DFT results

compound & symmetry & case & theory & remark & result \\
\hline
NbIrPb & F-43m & - & rSCAN & - & computed energy band gap 0.94 eV \\
NaLiNb2O4 & P-6m2 & (2,2) superlattice & PET-MAD-S 1.6 (machine-learned potential) & - & V/N 10.2 Å³/atom \\
Ga2Al2Bi3Sb & C2 & - & TPSSh & doubtful: it includes the strain energy of another functional's geometry & formation energy referenced to the I-42d phases of GaAlBi2 and GaAlSb2 5.122 meV per atom \\
GeSi2 & I-4m2 & -1% (001) biaxial strain & r²SCAN & - & minimum optical phonon frequency ω_min at the Γ point (imaginary modes negative) 108.0 cm⁻¹; average κ_L at 300 K 80.71 W m⁻¹ K⁻¹; lattice thermal conductivity κ_⊥ (normal to c) at 300 K 86.97 W m⁻¹ K⁻¹; directionally averaged lattice thermal conductivity at 300 K without isotope scattering 92.58 W m⁻¹ K⁻¹ \\